formula, symmetry, case, theory, remark, result
"Cl-adsorbed GaAs(110) (θ = 8.9 Cl/nm², initially adsorbate-free surface)", -, 1.35 nm² cell, r2SCAN+rVV10, "a rebuilt layer, which a real surface needn't reach; from a provisional projection", mean Cl-Ga ICOHP (added Cl bonded to 2 Ga) -4.21 eV; mean Cl-Ga bond order ICOBI (added Cl bonded to 2 Ga) 0.57
reaction TeH(CF3)(g) + e⁻ → TeH⁻(g) + CF3⁺(g) + e⁻, -, -, CCSD(T)//ωB97X-D3(BJ), not checked against measurements, thermochemical threshold energy at 0 K 9.18 eV
F on O's site in amorphous InGaZnO4 (cooled at 3 K/ps), -, "at an O site originally bonded to Zn at 1.99 Å, In at 2.03 Å, In at 2.05 Å, Fermi level at the conduction band minimum, against ½F2 and ½O2", HSE06 (relaxed in HSE06), a learned potential made the glass; not checked against measurements; one site in one model, formation energy (charge +1) -1.00 eV
cyclo[C(CHCH3)CHCHCHCH] adsorbed on Ni/Si-terminated NiSi(111), -, -, RPBE//rev-vdW-DF2, the same calculation in rev-vdW-DF2 missed its lab check on binding energies, harmonic free energy of adsorption at 10 Pa (200 °C) 0.52 eV; harmonic free energy of adsorption at 10 Pa (300 °C) 0.82 eV; harmonic free energy of adsorption at 10 Pa (400 °C) 1.11 eV
the gas-phase dissociative electron attachment e⁻ + WH2 → WH + H⁻, -, -, ωB97M-V//ωB97X-D3(BJ), not checked against measurements, thermochemical threshold energy at 0 K 2.15 eV
TaN, P-6m2, Ru migration by the interstitial mechanism, HSE06 on r2SCAN geometries, not checked against measurements; a hybrid on so coarse a k-mesh is unreliable in a metal, migration barrier (within the (001) plane) 2.51 eV
"β-Si3N4(0001) with mixed OH/NH termination (6.0 and 6.0 groups per nm², respectively)", -, "reaction C4H12NSi* + H2 → C4H13NSi + H* at a full inhibitor layer of bis(dimethylamino)dimethylsilane (bound by SiMe2(NMe2)2 + H* → SiC4H12N* + C2H7N; 2.0 per nm²), 1.50 nm² cell", r2SCAN+rVV10, the slab has a lower form, Si-H distance at the transition state (a bond that the reaction forms) 1.74 Å; H-O distance at the transition state (a bond that the reaction forms) 1.13 Å; H-H distance at the transition state (a bond that the reaction breaks) 1.12 Å; Si-O distance at the transition state (a bond that the reaction breaks) 2.00 Å; lower bound on the transition state's imaginary frequency 876 cm-1; zero-point correction to the transition-state energy (relative to the separated reactants) 0.11 eV
diffusion of the Ru self-interstitial along the Σ5 (210)[001] symmetric tilt grain boundary in CsCl-type RuAl, -, -, RPBE, "not checked against measurements; the defect's lowest form includes an antisite, and might come apart", segregation energy from the same defect in bulk RuAl (negative if bound) -2.76 eV
"AlN with 16.7% cation-site Cr doping in the layered-hexagonal (h-BN-type) phase, layers held planar", -, "stress-free, one quasi-random Al40Cr8N48 cell", r2SCAN, not checked against measurements; an electronic state is unsure, energy relative to the wurtzite phase 103.7 meV per formula unit
Al3Li, Pm-3m, "jump of one host Al atom into a neighboring Al vacancy, 2.83 Å jump with fractional vector 0, 0.5, 0.5", LAK + a wind-force scattering model, the same calculation in r2SCAN missed its lab check, "electron-wind coefficient K, the wind's effective charge times the resistivity (negative if pushed along the electron flow) (current along the jump) -140 μΩ cm"
(0001)-oriented alpha-quartz SiO2 substrate with 9.7 geminal surface hydroxyls per nm², -, "ordered monolayer of the silanetriol C11H26O4Si (O-H* + R-Si(OH)3 → O-Si(OH)2R* + H2O, R = 11-hydroxyundecyl), 3.25 molecules per nm², 2 per cell", rev-vdW-DF2, the silanes aren't cross-linked; includes a rearrangement of the surface, number of gauche bonds in the tails 0 per cell; mean number of bonds to the surface 1 per molecule; mean bond length from the molecule's Si to the surface's O 1.67 Å
bare Cu(111), -, "reaction IMe → C5H7N2* + H* (by C-H scission; IMe = 1,3-dimethylimidazol-2-ylidene), 0.88 nm² cell", optB88-vdW//r2SCAN+rVV10, not checked against measurements, reaction energy (from the separated reactants to the adsorbed products) -1.08 eV
BaPdAs, #187, r2SCAN structure, r2SCAN with spin–orbit coupling + Boltzmann transport with a constant mean free path, "not checked against measurements; without dispersion, so weakly bound layers or chains may lie too far apart", "transverse orbital magnetoresistance Δρ/ρ (averaged over three axes, with field times mean free path at 100 T nm) 0.20 %; transverse orbital magnetoresistance Δρ/ρ (averaged over three axes, with field times mean free path at 1000 T nm) 13 %; longitudinal orbital magnetoresistance Δρ/ρ (averaged over three axes, with field times mean free path at 100 T nm) 0.087 %; longitudinal orbital magnetoresistance Δρ/ρ (averaged over three axes, with field times mean free path at 1000 T nm) 2.8 %"
gas-phase conversion of ZnCl2 to Zn(HCOO)Cl via protonolysis by HCOOH with release of HCl, -, -, transition-state theory with Eckart tunneling on r2SCAN-D4//ωB97X-D3(BJ), the same calculation in ωB97M-V missed its lab check on rates, "log10 of the rate constant in cm³ molecule⁻¹ s⁻¹ (100 °C, high-pressure limit) -13.7; log10 of the rate constant in cm³ molecule⁻¹ s⁻¹ (200 °C, high-pressure limit) -13.5; log10 of the rate constant in cm³ molecule⁻¹ s⁻¹ (300 °C, high-pressure limit) -13.3; log10 of the rate constant in cm³ molecule⁻¹ s⁻¹ (400 °C, high-pressure limit) -13.2"
c-BN, -, "nearest-neighbor O_{N}–V_{B} pair, in its lowest form at each charge", HSE06, not checked against measurements, transition level above valence band (0/-1) 2.25 eV; pressure coefficient of the transition level's height above the valence band (0/-1) 3 meV/GPa; pressure coefficient of the transition level's depth below the conduction band (0/-1) 0 meV/GPa
"bare Ru(0001) versus 4H-SiC(0001), with one OH on each top Si atom", -, "initial uptake of RuO4 with no inhibitor, precursor at 10 Pa", transition-state theory on r2SCAN+rVV10 (no better than guessing on published processes), "this method missed its lab check on sticking probabilities; first steps on ideal surfaces, not a film's selectivity; the limits are for a further step that takes 1 s or no time; this approach missed its lab check on selectivity; uptake on Ru(0001) may be too high; uptake on hydroxylated SiC is rough", lower limit of log10 of the uptake rate on Ru(0001) over that on hydroxylated SiC (150 °C) 15.4; lower limit of log10 of the uptake rate on Ru(0001) over that on hydroxylated SiC (250 °C) 13.1; lower limit of log10 of the uptake rate on Ru(0001) over that on hydroxylated SiC (350 °C) 11.6; upper limit of log10 of the uptake rate on Ru(0001) over that on hydroxylated SiC (150 °C) 26.3; upper limit of log10 of the uptake rate on Ru(0001) over that on hydroxylated SiC (250 °C) 24.5; upper limit of log10 of the uptake rate on Ru(0001) over that on hydroxylated SiC (350 °C) 23.2
pristine iridium (111) substrate, -, "Cl atom (bonded to Mo) of intact adsorbed MoCl5, coverage 0.98 per nm²", r2SCAN on r2SCAN+rVV10 geometries, may be in another magnetic state, Bader charge of Cl (ground state) -0.48 e
"a stack of MoSe2, WSe2 and MoSe2 (bottom to top) in AbA CaC AbA stacking", -, "sites lettered from the bottom, anions in capitals, strained to a common lattice", optB86b-vdW, not checked against measurements, computed band gap 1.1 eV
wet-etch step in which HF and H3O⁺ in water jointly break the Si-N bond of the SiCN cluster model Si(CH3)(OH)2-NHSiH3, -, "3 further explicit waters, etchant at 1 mol/L, its parts already together, associative path", ωB97M-V/C-PCM//B3LYP-D4, this method missed its lab check; the change with temperature is unreliable; ωB97M-V's Si-N barriers are far below those from measured etch rates, "log10 of the Eyring rate per bond in s⁻¹ (80 °C, 1 mol/L of preassociated etchant) 9.0"
pair of neutral B and Fe atoms in vacuum, -, lowest electronic state found, scalar-relativistic r2SCAN, -, energy of the next electron configuration found above the lowest (0.8 Å apart) 0.28 eV; energy of the next electron configuration found above the lowest (1.1 Å apart) 0.89 eV; energy of the next electron configuration found above the lowest (1.2 Å apart) 0.48 eV; energy of the next electron configuration found above the lowest (1.3 Å apart) 0.14 eV; energy of the next electron configuration found above the lowest (1.4 Å apart) 0.15 eV; energy of the next electron configuration found above the lowest (1.5 Å apart) 0.33 eV
ZnS, #216, "60° perfect dislocation, Burgers vector 1/2⟨110⟩, line along ⟨110⟩, glide plane (111), lowest core structure found, dipole array with cores 18 Å apart", dielectric-dependent r2SCAN hybrid on r2SCAN geometries, "not checked against measurements; a split core, whose energy depends on the cell", "line energy (core and elastic parts, mean of the S and Zn cores) 0.982 eV/Å"
"amorphous multicomponent oxide with In, Ga and Zn cations in a mole ratio of 5:1:3", -, "Ga atom (neighbours O at 1.89, 1.91, 1.98 and 2.11 Å; H at 1.61 Å; nearest metal In at 2.99 Å; 1.61 Å from the defect) at an O vacancy holding one H (charge -1; as H on metal; the missing O was bonded to 1 Ga and 2 Zn; nearest metals In at 1.6 Å, In at 1.8 Å, Zn at 1.9 Å, Zn at 3.5 Å and In at 3.6 Å)", r2SCAN, "not checked against measurements; a learned potential made the glass; it may ionize in a larger cell; metals trap two of the electrons, and in HSE06 such forms are almost never as stable as charge +1; without the cell's charged background, about 0.2 eV higher per unit of positive charge; with the core hole its sign may differ", initial-state Ga 1s binding-energy shift (relative to its element's mean in the defect-free film) 0.59 eV; initial-state Ga 1s binding-energy shift (relative to the same atom without the defect) 0.36 eV
"chlorine incorporated in place of oxygen in an amorphous oxide of In, Ga and Zn in the atomic ratio 2:2:1", -, "at an O site originally bonded to Ga at 1.86 Å, In at 2.09 Å, In at 2.23 Å, Fermi level at the conduction band minimum, against ½Cl2 and ½O2", HSE06 (relaxed in HSE06), "a learned potential made the glass; not checked against measurements; one site in one model; the ion has left its site, so it's more like an interstitial near a neutral vacancy", formation energy (charge -1) 2.05 eV
Hf2Si, #140, C_{Si} center, RPBE, not checked against measurements, "formation energy relative to that of C's most stable site (extreme Hf-rich limit, where a native defect costs no energy) 0.00 eV; formation energy relative to that of C's most stable site (extreme Si-rich limit, where a native defect costs no energy) 2.34 eV; formation energy relative to that of C's most stable site (chemical potentials midway between their two extremes) 0.31 eV"
"SiH2CH3/PtSi(011), Si-terminated, axes b < a < c", -, -, rev-vdW-DF2, this method missed its lab check, "formation energy (against CH4(g), SiH4(g) and H2(g)) -0.77 eV"
transition state of the gas-phase ligand exchange Pt(CH3)3Cp + AlH3 → PtH(CH3)2Cp + AlH2(CH3), -, "singlet path, step 1 of 2", ωB97X-D3(BJ), -, magnitude of the imaginary frequency 328 cm-1; Pt-Al distance (additional bond between the two reactants) 2.85 Å; Pt-Al Mayer bond order (additional bond between the two reactants) 0.20; total Hirshfeld charge on the first reactant's atoms 0.23 e
gaseous SiFBr3⁻, -, "doublet, anion of: tribromofluorosilane", ωB97X-D3(BJ), -, Si-F distance 1.619 Å; shortest Si-Br distance (center to ligand) 2.287 Å; longest Si-Br distance (center to ligand) 2.427 Å; smallest Br-Si-Br angle 101 degrees; largest Br-Si-Br angle 153 degrees; smallest Br-Si-F angle 95 degrees
the reaction CH3CH(CH3)NCHCHNC(CH)CH3* → CH3CH(CH3)NCCHNC(CH)CH3* + H* on Al/Co-terminated CoAl(110), -, -, rev-vdW-DF2, this method missed its lab check; the program warned about an electronic state, activation barrier from the adsorbed reactant 0.80 eV
gas-phase reaction BMe2(OSiH3) → BMe(OSiH3) + Me, -, -, a collision-limit estimate on CCSD(T)//PBE0-D3(BJ), not checked against measurements, log10 of an upper bound on the high-pressure rate constant in s⁻¹ (200 °C) -28.3; log10 of an upper bound on the high-pressure rate constant in s⁻¹ (300 °C) -20.1; log10 of an upper bound on the high-pressure rate constant in s⁻¹ (400 °C) -14.4
"MeOH adsorbed on Si0.5Ge0.5(100)-(2×1), with one H on each dimer atom", -, "coverage 0.82 per nm², intact", rev-vdW-DF2//r2SCAN+rVV10, not checked against measurements; one random arrangement of the alloy, adsorption energy (negative if bound) -0.27 eV
gaseous CoO, -, name: cobalt monoxide, ωB97M-V//ωB97X-D3(BJ), a ground state's spin is unsure, change in the anion's energy on relaxing from the neutral's geometry -0.04 eV
reaction Mo((CH3)3CN)Cl* → Mo((CH3)3CN)* + Cl* on Mo(110), -, -, harmonic transition-state theory on RPBE//rev-vdW-DF2, a bond is so stretched that an adsorbate may be little more than its pieces; a ligand is bound by another atom than usual, "log10 of the backward rate constant in s⁻¹ (300 °C, per site at unit coverages) 7.6"